{"formula": "(100)-oriented PdAu2Al6 surface", "sg": "Immm", "case": "slab thickness = 6.3 Å", "xc": "DFT (PBEsol)", "work function Φ [eV]": 4.66}
{"formula": "LuNbN2", "sg": "P6_3/mmc", "case": "neutral Nb vacancy defect, relative to the pure elements, supercell of 32 atoms", "xc": "r2SCAN meta-GGA", "defect formation enthalpy ΔHf [eV]": 5.17}
{"formula": "Nb2MoSiGe", "sg": "Pmc2_1", "xc": "r2SCAN meta-GGA", "bulk modulus K [GPa]": 206}
{"formula": "Mg2LaPt", "sg": "Cmcm", "xc": "DFT-LDA", "remark": "doubtful: it includes the strain energy of another functional's geometry", "formation energy [eV atom⁻¹]": -0.68}
{"formula": "FeOs3In12", "sg": "Amm2", "xc": "PET-OMat-S (machine-learned potential)", "formation energy [eV atom⁻¹]": 0.03}
{"formula": "HfZr2S4Se2", "sg": "P3m1", "case": "La substituting for Hf, 1 in 4", "xc": "MS0", "calculated energy of the lowest unoccupied state relative to the highest occupied state [eV]": 0.000}
{"formula": "Sr4PSe2", "sg": "Cmcm", "case": "substitutional S on the P site, 1 of 6 replaced", "xc": "r2SCAN meta-GGA", "substitution energy [eV]": -1.01}
{"formula": "(101)-oriented V2MoAu surface", "sg": "P4/nmm", "case": "slab thickness = 9.0 Å", "xc": "r²SCAN+SOC", "work function Φ [eV]": 4.19}
{"formula": "SnTe2", "sg": "P6_3mc", "case": "substitutional Al on the Sn site, 1 of 8 replaced", "xc": "optB86b-vdW", "D(E) averaged from about 0.4 eV below to about 0.4 eV above EF [states/eV per atom]": 0.555}
{"formula": "K3NaZn2Sn2", "sg": "Pm", "case": "neutral H interstitial defect, 32 atoms/cell", "xc": "HSE06 hybrid DFT", "largest on-site spin moment [μB]": 0.027}
{"formula": "K2NaInAs2", "sg": "C2/c", "case": "substitutional Ge on the As site, 1 of 8 replaced", "xc": "DD-RSH-CAM", "calculated largest Eg near the Fermi energy [eV]": 0.920, "calculated energy of the lowest unoccupied state relative to the highest occupied state [eV]": 0.920, "total magnetic moment per cell [μB]": 1, "largest on-site spin moment [μB]": 0.353}
{"formula": "Ba2BiI", "sg": "R-3m", "xc": "SevenNet-l3i5 (machine-learned potential)", "remark": "doubtful: it relaxed to a cell whose proportions differ from the given one's by over 8%", "stiffness matrix element C44 [GPa]": 12.73, "Hill-averaged Poisson ratio": 0.345, "vL (polycrystal) [km s⁻¹]": 2.325, "isotropic aggregate VS [km s⁻¹]": 1.130, "Debye temperature from elastic constants [K]": 104.8}
{"formula": "(010)-oriented double perovskite Ca2AlNbO6 surface", "case": "slab thickness = 8.1 Å", "xc": "HSE06 hybrid DFT", "surface energy per unit area [J m⁻²]": 1.43}
{"formula": "InGa2Te3", "sg": "Cm", "case": "two-dimensional (2D) nanosheet, 1 layer thick", "xc": "PBEsol+D3", "calculated energy gap [eV]": 1.51}
{"formula": "SrAu2Cu", "sg": "R-3m", "xc": "SevenNet-l3i5 (machine-learned potential)", "volume [Å^3/atom]": 23.3}
{"formula": "Mg6S5Se", "sg": "C2/m", "case": "substitutional As on the Se site, 1 of 6 replaced", "xc": "DFT (PBEsol)", "total magnetic moment per cell [μB]": 1, "largest on-site spin moment [μB]": 0.364}
{"formula": "Fe15Ni", "sg": "Pm-3m", "case": "substitutional Cr on the Fe site (site 4 of 4), 1 of 30 replaced", "xc": "DFT (PBEsol)", "remark": "doubtful", "substitution energy [eV]": 0.00}
{"formula": "Co5Ga4Ge", "sg": "P4/mmm", "case": "(110) surface, 8.0 Å film", "xc": "DFT (PBEsol)", "D(E) averaged from about 0.2 eV below to about 0.2 eV above EF [states/eV per atom]": 0.614, "largest on-site spin moment [μB]": 0.000}
{"formula": "Rb2HOCl", "sg": "P2_1/m", "xc": "DFT (PBEsol)", "minimum optical phonon frequency ω_min at the Γ point (imaginary modes negative) [cm^-1]": 38.83, "ε∞ (isotropic average)": 2.497, "direction-averaged n(0)": 1.580}
{"formula": "(100)-oriented SrPd2InSn surface", "sg": "P4/nmm", "case": "slab thickness = 4.7 Å", "xc": "vdW-DF-C09", "work function Φ [eV]": 2.83}
{"formula": "NiNbO4", "sg": "C2/m", "case": "(001) surface, 18.4 Å film", "xc": "r2SCAN meta-GGA", "magnetic moment per atom [Bohr magnetons per atom]": 0.17}
{"formula": "(010)-oriented SnGeSeTe surface", "sg": "R3m", "case": "slab thickness = 10.4 Å", "xc": "DFT-LDA", "calculated energy gap [eV]": 0.34}
{"formula": "LaInAl", "sg": "P-6m2", "xc": "DFT (PBEsol)", "stiffness matrix element C13 [GPa]": 49.20, "stiffness matrix element C33 [GPa]": 63.20, "stiffness matrix element C44 [GPa]": 59.79, "Hill-averaged Poisson ratio": 0.225, "vL (polycrystal) [km s⁻¹]": 4.419, "isotropic aggregate VS [km s⁻¹]": 2.633}
{"formula": "keatite (SiO2)", "experimental value": "SiO2 (quartz, P3121): band gap = 9.0 eV (approximate)", "xc": "HSE06 hybrid DFT", "calculated largest Eg near the Fermi energy [eV]": 7.562, "calculated energy of the lowest unoccupied state relative to the highest occupied state [eV]": 7.562}
{"formula": "Al8NP7", "sg": "P-4m2", "case": "neutral Al vacancy defect (next to 4 P), relative to the pure elements, supercell of 64 atoms", "xc": "optB88-vdW", "remark": "doubtful: it includes the strain energy of another functional's geometry", "defect formation enthalpy ΔHf [eV]": 4.71}
{"formula": "CoPtCu4Al", "sg": "Pm", "xc": "EAM (force field)", "isotropic aggregate VS [km s⁻¹]": 1.888, "Debye temperature from elastic constants [K]": 271.6}
{"formula": "Sb6Se2Te7", "sg": "Cm", "xc": "r²SCAN+D3(BJ)", "remark": "doubtful: the gap is so narrow that the bands may be inverted", "effective mass of electrons [m_0]": 0.14}
{"formula": "Ta4GaC3", "sg": "P6_3/mmc", "case": "substitutional Si on the Ga site, with 16.7% silicon", "xc": "HSE06 hybrid DFT", "D(E) averaged from about 0.4 eV below to about 0.4 eV above EF [states/eV per atom]": 0.272}
{"formula": "beta1-Cu3Al", "case": "substitutional Ag on the Al site, 1 of 8 replaced", "xc": "HSE06 hybrid DFT", "D(E) averaged from about 0.4 eV below to about 0.4 eV above EF [states/eV per atom]": 0.221}
{"formula": "(100)-oriented Ni3GeSe4 surface", "sg": "I-42m", "case": "slab thickness = 5.4 Å", "xc": "HISS", "D(E) averaged from about 0.2 eV below to about 0.2 eV above EF [states/eV per atom]": 0.379}
{"formula": "(10-10)-oriented LaRuIn surface", "sg": "P-62m", "case": "slab thickness = 6.4 Å", "xc": "r2SCAN meta-GGA", "D(E) averaged from about 0.2 eV below to about 0.2 eV above EF [states/eV per atom]": 0.418}
{"formula": "Cd2HgSe2Te", "sg": "Imm2", "xc": "MS2", "remark": "doubtful: the gap is so narrow that the bands may be crossed or inverted", "calculated energy gap [eV]": 0.14}